gaseous InCl2(OPh), name: dichloro(phenoxo)indium / B2GP-PLYP-D3(BJ)//ωB97X-D3(BJ) (remark: not checked against measurements) / vertical ionization energy 8.52 eV / adiabatic ionization energy 8.02 eV / vertical electron affinity 1.13 eV / adiabatic electron affinity 2.50 eV / anion vertical detachment energy 3.48 eV
amorphous HfO2 with 6.7 OH per 100 Å² of surface, reaction O-H* + Hf(MeCp)2Me(OMe) → O-Hf(MeCp)2Me* + MeOH (Hf(MeCp)2Me(OMe) = methoxo(methyl)bis(methylcyclopentadienyl)hafnium) at a full inhibitor layer of aniline (bound by aniline + OH* → C6H6N* + H2O; 4.2 per nm²), 1.19 nm² supercell / rev-vdW-DF2//r2SCAN+rVV10 (remark: not checked against measurements; a surface atom is drawn up, over an unknown barrier; from a constrained structure, not a true saddle; one patch of a glass that a learned potential made) / transition-state energy (relative to the separated reactants) 2.86 eV / activation barrier (from the adsorbed state) 3.55 eV / shift of the transition-state energy by the inhibitor (inhibited less uninhibited surface, each at its best site) 3.35 eV
gas-phase reaction Nb(OiPr)5 → NbH(OiPr)4 + Me2CO / transition-state theory on ωB97M(2)//PBE0-D3(BJ) (remark: not checked against measurements; the saddle lies below the separated products) / log10 of the high-pressure rate constant in s⁻¹ (200 °C) -4.7 / log10 of the high-pressure rate constant in s⁻¹ (300 °C) -1.6 / log10 of the high-pressure rate constant in s⁻¹ (400 °C) 0.6
clean Mo(110), O atom (bonded to C, and to 3 Mo of the surface) of intact adsorbed acetone, adsorbate coverage of 0.89 per nm² / r2SCAN on r2SCAN+rVV10 geometries / Bader charge of O (ground state) -1.15 e / Bader charge of O (with the core hole, counting its charge) -0.76 e / adsorbate's gain of Bader electrons with the core hole (which overstates the charge transfer) 0.64
amorphous SiO2 with 4.1 OH per nm², C atom (in a molecule with no bond to the surface; bonded to O and W; one of 6 alike) of intact adsorbed W(CO)6, coverage 0.69 per nm² / r2SCAN+rVV10 (remark: one small patch, and a learned potential made the glass; the surface is metastable, as it has a lower form) / bond length C-O 1.14 Å / bond length C-W 2.06 Å / height above the adsorbate-free surface's top heavy atom -1.2 Å
tetragonal P42/nmc ZrO2 with Ba substituting 9.38% of the cation sites and charge-compensating vacancies on 4.69% of the O sites, zero pressure, one Zr29Ba3O61 SQS / HSE06 (remark: the same calculation in r2SCAN+rVV10 missed its lab check; the tetragonal cell is distorted, and is tetragonal only on average) / mean static permittivity (at fixed strain) 30.3 / lowest principal static permittivity (at fixed strain) 26.0 / middle principal static permittivity (at fixed strain) 31.0 / highest principal static permittivity (at fixed strain) 34.0
beta-Si3N4, Ti interstitial (Ti_i), M_tot = 2 μ_B at q = 0, M_tot = 1 μ_B at q = -1, metastable state at q = -1 / r²SCAN (remark: one charge is never the lowest (negative U); such values missed their lab check) / relaxation energy (charge 0, from the geometry of charge -1) 0.58 eV / Huang Rhys factor (charge 0, from the geometry of charge -1) 9.2 / effective phonon energy (charge 0, along the 0/-1 configuration coordinate) 50 meV / relaxation energy (charge -1, from the geometry of charge 0) 0.51 eV / Huang Rhys factor (charge -1, from the geometry of charge 0) 8.4 / effective phonon energy (charge -1, along the 0/-1 configuration coordinate) 45 meV
the gas-phase dissociative ionization e⁻ + SnMe2(CF3) → SnMe(CF3)⁺ + CH3 + 2 e⁻ / PBE0-D3(BJ)//ωB97X-D3(BJ) (remark: not checked against measurements) / thermochemical threshold energy at 0 K 10.02 eV
gas-phase conversion of IrF6 to IrClF5 via protonolysis by HCl with release of HF / r2SCAN-D4 on a saddle from the learned potential OrbMol-v2 (remark: not checked against measurements; DFT didn't confirm this saddle; strong spin-orbit coupling is left out) / transition-state electronic energy relative to the separated reactants (quartet path, step 1 of 2) 2.9 kJ/mol
gaseous ScHEt2, name: diethylhydridoscandium / ωB97X-D3(BJ) / Sc-H distance (center to ligand) 1.861 Å / Sc-C distance (center to ligand) 2.152 Å / C-Sc-C angle 121 degrees / C-Sc-H angle 119 degrees
wurtzite GaN with B on 4.17% of the cation sites, (0001) film at +3% biaxial strain, one quasi-random Ga46B2N48 cell, single domain / LDA (remark: not checked against measurements) / piezoelectric constant e33 1.15 C/m² / piezoelectric constant e31 -0.17 C/m² / piezoelectric constant e15 -0.13 C/m² / piezoelectric constant e31,f of a clamped film -0.45 C/m²
gaseous BI, name: boron monoiodide / PBE0-D3(BJ)//ωB97X-D3(BJ) / vertical ionization energy 9.26 eV / adiabatic ionization energy 9.05 eV
bixbyite In2O3 (Ia-3, cubic), Zn–H complex (Zn_In–H_i), charge +1, spin 1/2, on the In site with 6 O at a mean 2.19 Å, about C1 symmetry, nucleus: Zn with 4 O at 1.97 to 2.12 Å, part of the defect, 2.61 Å from the atom with the most spin / PBEsol on HSE06 geometries (remark: the isotropic part lacks core polarization) / isotropic ⁶⁷Zn hyperfine coupling a -14.7 MHz / axial ⁶⁷Zn hyperfine coupling b (A∥ = a + 2b) 3.04 MHz
wurtzite GaN (P63mc, hexagonal), Sb-on-Ga substitution (Sb_Ga), overall spin moment 1 μB when the defect charge is +1, 0 μB when it is 0 / HISS (remark: one vibration describes it poorly; such values missed their lab check) / Huang Rhys factor (charge +1, from the geometry of charge 0) 41 / effective phonon energy (charge +1, along the +1/0 configuration coordinate) 35 meV / Huang Rhys factor (charge 0, from the geometry of charge +1) 25 / effective phonon energy (charge 0, along the +1/0 configuration coordinate) 34 meV / emission width at 0 K (hole capture at charge 0) 0.48 eV
gas-phase dissociation WPhF5⁻ → WPhF4⁻ + F / ωB97M-V//ωB97X-D3(BJ) (remark: not checked against measurements) / dissociation energy at 0 K 5.06 eV
an O vacancy with added 2 H near the interface of amorphous Al2O3 on amorphous InGaZnO4, 1.2 Å into the amorphous Al2O3 from interface 1 / HSE06 (remark: one site in one model; the passivant doesn't stay bonded at the defect; its depth differs with its charge) / net spin moment (charge state +2) 0.00 μB
Ru(0001) slab with H adatoms in threefold fcc sites at full monolayer coverage, C atom (in C3H2CoNO4; bonded to O and Co; one of 3 alike) of reacted Co(CO)3(NO) (turned into C3HCoNO4 (with H from the slab, on H and Ru)), adsorbate coverage of 0.99 per nm² / r2SCAN ΔSCF on r2SCAN+rVV10 geometries (remark: not checked against measurements; other products may be lower) / core-level C 1s binding-energy shift (relative to C bonded to O and Co in gaseous Co(CO)3(NO), after adding the adsorbate-free surface's work function) -2.40 eV / initial-state part of the C 1s shift (relative to C bonded to O and Co in gaseous Co(CO)3(NO), after adding the adsorbate-free surface's work function) 0.34 eV / final-state (screening) part of the C 1s shift (relative to C bonded to O and Co in gaseous Co(CO)3(NO), after adding the adsorbate-free surface's work function) -2.74 eV
amorphous GaZnO_x (Ga/Zn = 1/2), O atom (neighbours Ga at 1.89 Å (which has 4 O), Ga at 1.90 Å (5 O), Zn at 2.01 Å (4 O), Zn at 2.45 Å (5 O)), no defects, quench #1 / LAK ΔSCF on r2SCAN geometries (remark: not checked against measurements; a learned potential made the glass) / core-level O 1s binding-energy shift (relative to its element's mean in the defect-free film) 0.00 eV
clean W(110), reaction Ta(NMe2)5 → Ta(NMe2)4* + NMe2* (Ta(NMe2)5 = pentakis(dimethylamido)tantalum) at a full inhibitor layer of bis(dimethylamino)dimethylsilane (bound by SiMe2(NMe2)2 → SiC4H12N* + C2H6N*; 1.3 per nm²), 1.48 nm² surface unit cell, gas-phase pressure of 10 Pa / transition-state theory on rev-vdW-DF2//r2SCAN+rVV10 (remark: not checked against measurements; the inhibitors move aside, over an unknown barrier; with estimated vibrations) / Arrhenius activation energy of the reaction from the adsorbed state (250 °C) 3.08 eV / log10 of the rate constant of the reaction from the adsorbed state in s⁻¹ (250 °C) -20.1 / log10 of the reaction probability per collision (250 °C) -34.9
Mo on Se's site in free-standing monolayer 2H-WSe2 / HSE06 (remark: such sites, shapes and spins missed their lab check) / net spin moment (charge -1) 3 μB / distance from the Mo atom to its nearest neighbour, W (charge -1) 2.72 Å / Bader charge of the Mo atom (charge -1) 0.40 e
amorphous Al2O3 with 7.2 OH per nm², band of the antisymmetric Si-C stretch of CH3 bonded to Si (mixed with the rock of CH3 bonded to Si; 2 modes per cell) at the reacting site after the step O-H* + SiMe3(NMe2) → O-SiMe3* + HNMe2, 1.1 nm² cell / r2SCAN+rVV10 (remark: one small patch, and a learned potential made the glass; the product may have lower forms) / mean length of the stretching bonds 1.872 Å / Cartesian force constant between the bond's two atoms (along the bond) 14.5 eV/Å² / share of the named motion in the band 53 %
(2×1)-reconstructed Ge(100) surface with each dimer capped by one OH and one H and all OH on the same side of the row, band of the Ge-O stretch of OH bonded to Ge (3 modes per cell) at the reacting site before the step O-H* + SiMe3(NMe2) → O-SiMe3* + HNMe2, cell area 1.3 nm² / rev-vdW-DF2 / mean length of the stretching bonds 1.823 Å
wurtzite GaN with In on 8.33% of the cation sites, (0001) film at +1% biaxial strain, one quasi-random Ga44In4N48 cell / r2SCAN+rVV10 / mean Bader charge of Ga 1.66 e / mean Bader charge of In 1.58 e / mean Bader charge of N -1.65 e
amorphous InGaZnO4 (a-InGaZnO4), In atom (neighbours O at 2.02, 2.07, 2.14, 2.18 and 2.28 Å; nearest metal Zn at 3.03 Å; 2.74 Å from the defect) at an O vacancy holding one H (charge 0; as H on metal; the missing O was bonded to 2 In and 1 Ga; nearest metals Ga at 2.1 Å, Ga at 2.3 Å, In at 2.5 Å, In at 2.7 Å and In at 3.4 Å) / HSE06 on r2SCAN geometries (remark: not checked against measurements; a learned potential made the glass; it may ionize in a larger cell; this method's Ga and In couplings were 30 to 70% too small in two measured radicals; the isotropic part lacks core polarization; this form is never the stable one in HSE06) / isotropic ¹¹⁵In hyperfine coupling 205 MHz / principal ¹¹⁵In hyperfine value (smallest in size) 200 MHz / principal ¹¹⁵In hyperfine value (middle in size) 201 MHz / principal ¹¹⁵In hyperfine value (largest in size) 212 MHz
gas-phase dissociative electron attachment e⁻ + SnMe3(CF3) → SnMe2(CF3) + CH3⁻ / ωB97M-V//ωB97X-D3(BJ) (remark: not checked against measurements) / thermochemical threshold energy at 0 K 2.96 eV
short-circuited Pt(001)/BaTiO3(001)/Pt(001) capacitor with a tetragonal P4mm film, tFE = 17 cation layers, TiO2-terminated, film strain εxx = εyy = -2%, FCC Pt strained to the FE lattice, sharp interfaces, single domain / PBEsol with a finer k-mesh on r2SCAN+rVV10 geometries (remark: the same calculation in HSE06 missed its lab check; sensitive to the k-mesh; carriers spilled into the film in r2SCAN+rVV10, so barriers and fields reflect a pinned band edge, not the interface) / electron barrier (interface that the polarization points away from) 0.42 eV / electron barrier (interface that the polarization points toward) -0.15 eV / hole barrier (interface that the polarization points away from) 1.44 eV / hole barrier (interface that the polarization points toward) 2.01 eV
substitutional H on the O site in the TiN(001)/m-ZrO2(010)/TiN(001) metal–insulator–metal stack, interface #1, 1.8 Å from the electrode's outermost atomic layer, first shell of 1 Ti and 2 Zr, 9.2×10¹³/cm² / LAK (remark: one site in one model) / number of Bader electrons that the electrode gains from the defect 0.27 / Bader charge of the H atom -0.69 e
orthorhombic Al2 Ti1 (Cmmm, orthorhombic), randomly distributed substitutional Ti on Al sites, c = 6.2/100 per lattice site, or 9% relative to Al sites only / PBEsol / density 3.72 g/cm³ / volume change from the perfect crystal with as many sites (uncertain by 0.5 points or more) 1.2 %
surface reaction CH2* + O* ⟶ CH* + OH* on the Co(0001) slab / optB88-vdW//rev-vdW-DF2 (remark: the same calculation in rev-vdW-DF2 missed its lab check) / activation barrier from the separately adsorbed reactants 1.14 eV
β-Ga2O3 (C2/m, monoclinic), F–vacancy complex (F_O–V_Ga), charge 0, spin 1, on the Ga site with 4 O at a mean 1.84 Å and the O site with 3 Ga at a mean 1.91 Å, about C1 symmetry, nucleus: Ga with 6 O at 1.89 to 2.03 Å, part of the defect, 3.69 Å from the atom with the most spin / r2SCAN on HSE06 geometries / quadrupole coupling eQVzz/h of ⁶⁹Ga 17.0 MHz / net spin on the atom (in its Voronoi cell) -0.009 electrons
second intermediate in the aqueous oxidation of the Ge-Si bond of Ge(SiH3)(OH)2-SiH3 (a cluster model of SiGe) by H2O2 with HF, 3 further explicit waters, etchant at 1 mol/L, its parts already together, multistep oxidation; at this point: with the bond whole / ωB97M-V/SMD//B3LYP-D4 / Ge-Si Wiberg bond order (bond to the leaving group) 0.88 / intrinsic atomic orbital charge on the central Ge 0.77 e / intrinsic atomic orbital charge on the leaving Si 0.66 e
gas-phase dissociation Fe(CO)4(NCMe)⁻ (in loosely held pieces) → Fe(CO)4⁻ + MeCN, NCMe: acetonitrile / ωB97M-V//ωB97X-D3(BJ) (remark: not checked against measurements; the double hybrid and the other functionals disagree) / dissociation energy at 0 K 0.43 eV